bixbyite In2O3 (Ia-3, cubic), Ge-for-In substitution, charge +1, on the In site with 6 O at 2.18 Å, atom: In with 6 O at 2.11 to 2.29 Å, 3.3 Å from the defect | PBEsol ΔSCF on r2SCAN geometries (remark: such values missed their lab check, which had only other elements) | In 3d binding energy shift with respect to the corresponding site in the pristine bulk: 0.41 eV | In 3d core-level shift with respect to the site-averaged pristine bulk value: 0.42 eV
amorphous multicomponent oxide with In, Ga and Zn cations in a mole ratio of 2:1:1, In atom (with a share of the trapped electrons; neighbours O at 2.15 and 2.55 Å; H at 2.34 Å; nearest metal Zn at 2.95 Å; 2.34 Å from the defect) at an O vacancy holding one H (charge -1; as H on metal; the missing O was bonded to 1 In, 1 Ga and 1 Zn; nearest metals In at 2.2 Å, In at 2.6 Å, Ga at 3.3 Å, Zn at 3.6 Å and Ga at 3.8 Å) | LAK ΔSCF on r2SCAN geometries (remark: not checked against measurements; a learned potential made the glass; it may ionize in a larger cell; metals trap two of the electrons, and in HSE06 such forms are almost never as stable as charge +1; includes a lasting rearrangement of the glass; without the cell's charged background, about 0.2 eV higher per unit of positive charge) | In 3d core-level binding energy shift relative to the In average in the defect-free film: -0.55 eV
amorphous In-Ga oxide (In:Ga = 1:1), In atom (neighbours O at 2.13, 2.22, 2.30, 2.36, 2.36 and 2.54 Å; H at 1.95 Å; nearest metal Ga at 3.19 Å; 1.95 Å from the defect) at an O vacancy holding two H (charge 0; as two H on metals; the missing O was bonded to 1 In and 2 Ga; nearest metals Ga at 1.9 Å, Ga at 2.0 Å, In at 2.2 Å, In at 3.2 Å and Ga at 3.2 Å) | r2SCAN ΔSCF (remark: not checked against measurements; a learned potential made the glass) | In 3d core-level binding energy shift relative to the In average in the defect-free film: 0.25 eV
amorphous multicomponent oxide with In, Ga and Zn cations in a mole ratio of 3:1:2, In atom (neighbours O at 2.03, 2.08, 2.10, 2.16 and 2.49 Å; nearest metal Zn at 3.25 Å), defect-free, quenched sample 3 | HSE06 ΔSCF on r2SCAN geometries (remark: not checked against measurements; a learned potential made the glass) | In 3d core-level binding energy shift relative to the In average in the defect-free film: -0.14 eV
amorphous multicomponent oxide with In, Ga and Zn cations in a mole ratio of 1:3:2, metal with a share of the trapped electrons at an O vacancy holding one H (charge -1; with two electrons trapped on metals) | HSE06 ΔSCF on r2SCAN geometries (remark: not checked against measurements; a learned potential made the glass; without the cell's charged background, about 0.2 eV higher per unit of positive charge; some sites may ionize in a larger cell; some sites include a lasting rearrangement of the glass; most sites are probably less stable than at charge +1) | In 3d XPS binding-energy shift from the element's average in the defect-free film (mean over 10 In-occupied sites): -0.54 eV | minimum In 3d core-level shift (CLS) across 10 In sites, referenced to the mean In binding energy in the defect-free film: -1.10 eV | highest In 3d core-level shift among 10 In sites, relative to the mean In 3d binding energy of the defect-free film: -0.20 eV | average In 3d chemical shift for indium bonded to 3 O (3 sites, relative to the mean indium binding energy in the defect-free film): -0.54 eV | average In 3d chemical shift for indium bonded to 4 O (7 sites, relative to the mean indium binding energy in the defect-free film): -0.54 eV
amorphous multicomponent oxide with In, Ga and Zn cations in a mole ratio of 5:1:3, In atom (with a share of the trapped electrons; neighbours O at 2.06, 2.13 and 2.20 Å; nearest metal Zn at 2.56 Å; 2.83 Å from the defect) at interstitial H (charge -1; as a hydroxyl; nearest metals Zn at 2.7 Å, In at 2.8 Å, In at 2.8 Å, In at 2.8 Å and Zn at 2.9 Å) | r2SCAN ΔSCF (remark: not checked against measurements; a learned potential made the glass; it may ionize in a larger cell; metals trap two of the electrons, and in HSE06 such forms are almost never as stable as charge +1; includes a lasting rearrangement of the glass; without the cell's charged background, about 0.2 eV higher per unit of positive charge) | In 3d core-level binding energy shift relative to the In average in the defect-free film: -0.37 eV
a-InGaO (In:Ga = 1:5), In atom (with a share of the trapped electrons; neighbours O at 2.18, 2.18, 2.23 and 2.42 Å; nearest metal Ga at 2.64 Å; 1.52 Å from the defect) at an O vacancy (charge 0; the missing O was bonded to 1 In and 2 Ga; nearest metals In at 1.5 Å, Ga at 1.8 Å, Ga at 2.5 Å, Ga at 3.4 Å and Ga at 3.7 Å) | LAK ΔSCF on r2SCAN geometries (remark: not checked against measurements; a learned potential made the glass) | In 3d core-level binding energy shift relative to the In average in the defect-free film: -0.03 eV
melt-quenched amorphous InGaZnO4 (quench rate 270 K/ps), In atom (with a share of the trapped electrons; neighbours O at 2.09, 2.27, 2.28 and 2.39 Å; nearest metal Zn at 2.77 Å; 1.59 Å from the defect) at an O vacancy (charge 0; the missing O was bonded to 1 In, 1 Ga and 2 Zn; nearest metals In at 1.6 Å, Zn at 1.8 Å, Ga at 2.3 Å, Zn at 2.8 Å and Ga at 3.4 Å) | LAK ΔSCF on r2SCAN geometries (remark: not checked against measurements; a learned potential made the glass) | In 3d core-level binding energy shift relative to the In average in the defect-free film: -0.32 eV
amorphous multicomponent oxide with In, Ga and Zn cations in a mole ratio of 1:1:2, random atom, defect-free | HSE06 ΔSCF on r2SCAN geometries (remark: not checked against measurements; a learned potential made the glass) | mean In 3d core-level binding-energy shift over 12 sites (relative to the In mean in the defect-free film): -0.11 eV | In 3d chemical shift with respect to the average In 3d binding energy in the defect-free film, lowest of 12 sites: -0.62 eV | In 3d core-level shift (CLS) from the mean In 3d BE of the defect-free film, maximum across 12 sites: 0.17 eV | 1σ spread of the In 3d core-level binding-energy shift over 12 sites: 0.23 eV | average In 3d chemical shift for indium bonded to 5 O (4 sites, relative to the mean indium binding energy in the defect-free film): 0.01 eV | average In 3d chemical shift for indium bonded to 6 O (8 sites, relative to the mean indium binding energy in the defect-free film): -0.17 eV
amorphous In-Ga-Zn oxide (In:Ga:Zn = 4:2:3), In atom (neighbours O at 2.10, 2.11, 2.16, 2.38 and 2.40 Å; H at 1.88 Å; nearest metal Zn at 2.82 Å; 1.88 Å from the defect) at interstitial H (charge -1; as H on metal; nearest metals In at 1.9 Å, Ga at 2.0 Å, Ga at 2.1 Å, Ga at 2.8 Å and Zn at 3.4 Å) | HSE06 ΔSCF on r2SCAN geometries (remark: not checked against measurements; a learned potential made the glass; usually not the lowest form at this charge; without the cell's charged background, about 0.2 eV higher per unit of positive charge) | In 3d core-level binding energy shift relative to the In average in the defect-free film: -0.12 eV
amorphous multicomponent oxide with In, Ga and Zn cations in a mole ratio of 2:1:3, In atom (with a share of the trapped electrons; neighbours O at 2.08, 2.09, 2.34 and 2.46 Å; nearest metal Ga at 2.62 Å; 2.65 Å from the defect) at interstitial H (charge -1; as a hydroxyl; nearest metals Zn at 2.4 Å, Zn at 2.5 Å, In at 2.6 Å, In at 2.6 Å and In at 2.7 Å) | r2SCAN ΔSCF (remark: not checked against measurements; a learned potential made the glass; metals trap two of the electrons, and in HSE06 such forms are almost never as stable as charge +1; includes a lasting rearrangement of the glass; without the cell's charged background, about 0.2 eV higher per unit of positive charge) | In 3d core-level binding energy shift relative to the In average in the defect-free film: 0.01 eV
diamond cubic Si, Cu-In pair (Cu_i–In_Si), charge 0, atom: In with 4 Si at 2.50 to 2.60 Å and 1 Cu at 2.69 Å, part of the defect | PBEsol ΔSCF on r2SCAN geometries (remark: such values missed their lab check, which had only other elements; one k-point can split like atoms by about 0.3 eV) | In 3d core-level shift with respect to In_Si in the -1 charge state: 0.46 eV